With HSE06-D3(BJ)//r2SCAN+rVV10, we obtain for the reaction HfCl4 → HfCl3* + Cl* at a full inhibitor layer of 1-hexyne (bound by BuCCH + OH* → C6H9* + H2O; 5.0 per nm²), less one molecule per cell, on amorphous HfO₂ with 6.7 OH/nm² (1.19 nm² surface unit cell) (remark: not checked against measurements; one patch of a glass that a learned potential made; the top may be a constrained point on the way into the layer) a transition-state energy referenced to the reactants at infinite separation of -0.37 eV and a shift of the transition-state energy by the inhibitor, inhibited less uninhibited surface, each at its best site of 2.00 eV.